Simulation summary

With GFN1-xTB (tight binding), we obtain for orthorhombic Ge1 Si5 in #44 an atomic volume of 22.4 Å³ per atom. Calculations on rhombohedral MnGeO₃ (manganese metagermanate) in #161 (external pressure of 10 GPa) with PBEsol+U (remark: not the ground state) yield a net magnetic moment μ of 1.00 μB per atom. Calculations on orthorhombic Cu1 Ge3 Te4 in #65 (uniaxial ε_[001] = +1.6%, ε_⊥ = 0) with GGA-PBE yield a calculated E_g of 0.00 eV. With HSE, we obtain for cubic FeTe (iron(II) telluride) in #225 (remark: not the ground state) a calculated E_g of 0.00 eV. Calculations on a sheet of SnPtSe4 with SCAN yield a VBM depth below vacuum of 5.80 eV. With r²SCAN, we obtain for rhombohedral Ge1 Sn1 in #160 (biaxially strained by +3% in the (0001) plane) a DOS within ~0.2 eV of E_F of 0.139 states/eV per atom. With EAM (force field), we obtain for trigonal Cu2 Pt3 in #164 an arithmetic mean of the Voigt and Reuss shear moduli of 31.63 GPa, an isotropic Young's modulus in the Voigt–Reuss–Hill (VRH) scheme of 90.22 GPa, an elastic stiffness coefficient c11 of 248.7 GPa, an elastic stiffness coefficient c12 of 214.8 GPa, an elastic stiffness coefficient c13 of 159.2 GPa and an elastic stiffness coefficient c33 of 277.0 GPa. Calculations on AgSn2 in P6/mmm (on the lattice of AgBi2) with GGA-PBE yield an avg. NN distance r_NN of 3.214 Å and an average nearest-neighbor distance at the 11-coordinate Sn site of 3.420 Å. Calculations on tetragonal Ba1 Ca1 Hf2 O6 in #123 with GGA-PBEsol yield an atomic volume of 13.9 Å³ per atom. Calculations on SnGeS2Se2 in Pm with PET-OMAD-S+D3(BJ) (machine-learned potential) yield an arithmetic mean of the Voigt and Reuss shear moduli of 23.60 GPa, an isotropic Young's modulus in the Voigt–Reuss–Hill (VRH) scheme of 60.85 GPa and a ν_H of 0.289. Calculations on tetragonal Ge2 Ni1 Ru1 in #123 (biaxially strained by -1.5% in the (001) plane) with SevenNet-0 (machine-learned potential) yield an E_strained − E_unstrained of 1.773 meV per atom and a mean in-plane normal stress in the tension-positive convention of -1.258 GPa. With LDA (VWN), we obtain for Fe2CoCu in P2/m (+2.4% biaxial strain in the (001) plane) a net magnetic moment μ of 1.67 μB per atom. With GGA-PBEsol, we obtain for tetragonal NbO₂ (niobium dioxide) in #88 (under biaxial strain of +1.5% in the (001) plane, other dimensions fixed) an avg. NN distance r_NN of 1.961 Å, a distance from niobium to the closest atom in its first coordination shell of 1.938 Å and a longest Nb–neighbour distance in the first coordination sphere of 2.188 Å. Calculations on antifluorite rubidium telluride with PBE0 yield a calculated minimum direct energy gap of 3.651 eV. With LDA, we obtain for monoclinic Pb3 Se3 Sn1 Te1 in #6 (remark: doubtful: the gap is so narrow that the bands may be crossed or inverted) a calculated E_g of 0.08 eV. Calculations on Zr2Al3C4 in P63/mmc with GGA-PBEsol yield an atomic volume of 11.9 Å³ per atom. Calculations on monoclinic Ge1 Hf1 N8 Si4 in #6 with PET-OMat-S (machine-learned potential) yield a lowest Γ-point phonon frequency excluding acoustic modes (imaginary reported as negative) of 64.87 cm^-1. With GGA-PBE, we obtain for Na2ZnPbO4 in C2221 (remark: doubtful: it includes the strain energy of another functional's geometry) an E_form of -1.27 eV/atom. With LDA, we obtain for trigonal Ge2 Si3 Sn1 in #156 a calculated E_g of 0.16 eV. Calculations on a 2D slab of Bi1 Sb1 Se1 Te2 (uniaxially strained by +3% along a shortest lattice vector, transverse dimensions unchanged) with PET-OMat-S (machine-learned potential) yield an E_strained − E_unstrained of 4.773 meV per atom and a uniaxial stress (tension positive) of 1.523 N/m. Calculations on KLaHfZrO6 in F-43m with r²SCAN (remark: doubtful) yield a hole effective mass m_h* harmonically averaged over directions of 1.365 mₑ. Calculations on tetragonal Cu1 In1 O1 in #95 with GGA-PBEsol yield a calculated E_g of 0.00 eV. With LDA, we obtain for monoclinic O2 S1 Se1 Sr2 in #9 (remark: doubtful: it includes the strain energy of another functional's geometry) an E_form of -1.93 eV/atom. Calculations on WHfO4 in P2/c with MACE-MPA-0 (machine-learned potential) (remark: doubtful: it relaxed to a cell whose proportions differ from the given one's by over 8%) yield a bulk elastic modulus of 172 GPa.